We ran a mean-field microkinetic model on RPBE//rev-vdW-DF2 (worse than guessing on published processes) on AB-type thermal ALD of Ir on the Ir(111) surface (A = Ir(hfac)(CO)2, B = CH3CH(CH3)OH) (doses: 10 Pa for 2 s then 100 Pa for 10 s, with 5 s purges, hfac: hexafluoroacetylacetonate) (remark: this model missed its lab check; the model has no sink for the precursor's carbon, so any that stays limits growth; no growth of Ir; that may be false, as this functional puts deposition too far uphill) and found that its net areal density of Ir atoms added per cycle at 100 °C is 0.00 atoms/nm², its net areal density of Ir atoms added per cycle at 200 °C is 0.00 atoms/nm², its net areal density of Ir atoms added per cycle at 300 °C is 0.00 atoms/nm² and its net areal density of Ir atoms added per cycle at 400 °C is 0.00 atoms/nm².